Simulation summary

ZrWS4 in P2/m was studied in HSE06+D3(BJ), where its calculated band gap equals 0.0 eV.

CsCl-type cobalt monosilicide in Pm-3m, cubic (+1.6% uniaxial strain along [001], other dimensions held) was studied in rSCAN, where its calculated band gap equals 0.0 eV.

Within GW (G₀W₀@PBE), AlBN2 in P3m1, trigonal (+1.5% biaxial strain in the (0001) plane, other dimensions held) is found to have a calculated band gap of 5.7 eV.

Ag2HgSiSTe3 in Cm, monoclinic was studied in PBE0-1/3, where its calculated band gap equals 2.2 eV.

Within MS-B86bl, Al9Ga3N2 in P-3m1 is found to have a calculated band gap of 0.0 eV.

CoNiAgAl3 in I4/mmm, tetragonal was studied in vdW-DF3-opt1, where its calculated band gap equals 0.0 eV.

Within DFT (r2SCAN), C14H18Ag2Cl4P2 in C2/m is found to have a calculated band gap of 0.3 eV.

Ti3GaN2 in P6_3/mmc, hexagonal (at 10 GPa) was studied in hybrid DFT (HSE06), where its calculated band gap equals 0.0 eV.